Calculated properties

We ran DFT-r2SCAN on a neutral vacancy on the Ni sublattice in In11Ni6Nd5 [No. 65] (Ni-rich limit) and found that its E_form is 0.79 eV.
We ran DFT-r2SCAN on a neutral vacancy on the Mg sublattice in HgMgSe2 [No. 122] (Mg-rich limit) and found that its E_form is 4.47 eV.
We ran r²SCAN+rVV10 on a neutral vacancy on the Te sublattice in BiSmTe3 [No. 160] (Te-rich limit) and found that its E_form is 2.21 eV.
We ran DFT-r2SCAN on a neutral O vacancy in BaAg2Hg2O4 [P4/nbm] (O-rich) and found that its E_form is 1.59 eV.
We ran DFT-r2SCAN on a neutral vacancy on the N sublattice in Ga2ZnGeN4 [No. 31] (N-rich limit) and found that its E_form is 3.73 eV.
We ran DFT-r2SCAN on a neutral O vacancy in Bi2O2Te [I4/mmm] (O-rich) and found that its E_form is 3.38 eV.
We ran DFT-r2SCAN on a neutral vacancy on the O sublattice in hexagonal InGdO3 (O-rich limit) and found that its E_form is 4.05 eV.
We ran r²SCAN+U on a neutral vacancy on the Mn sublattice in Ti2MnO6 [No. 136] (Mn-rich limit) and found that its E_form is 9.28 eV.
We ran DFT-r2SCAN on a neutral Y vacancy in Gd3YO6 [Ia-3] (Y-rich) and found that its E_form is 14.19 eV.
When a neutral Y vacancy in Y5Sn3 [P63/mcm] (Y-rich) is calculated with DFT-r2SCAN, the E_form is 2.11 eV.
We ran DFT-r2SCAN on a neutral vacancy on the Cr sublattice in CrFeY2O6 [No. 14] (Cr-rich limit) and found that its E_form is 6.85 eV.
When a neutral vacancy on the La sublattice in SnRhLa [No. 189] (La-rich limit) is calculated with DFT-r2SCAN, the E_form is 3.92 eV.
When a neutral vacancy on the O sublattice in Hf7Ca2O16 [No. 148] (O-rich limit) is calculated with DFT-r2SCAN, the E_form is 6.20 eV.
When a neutral vacancy on the Zn sublattice in Zn3Rb2S4 [No. 72] (Zn-rich limit) is calculated with DFT-r2SCAN, the E_form is 3.46 eV.
When a neutral vacancy on the O sublattice in Ta3GdO9 [No. 11] (O-rich limit) is calculated with DFT-r2SCAN, the E_form is 6.34 eV.
When a neutral vacancy on the S sublattice in Zn2MgS3 [No. 36] (S-rich limit) is calculated with DFT-r2SCAN, the E_form is 4.16 eV.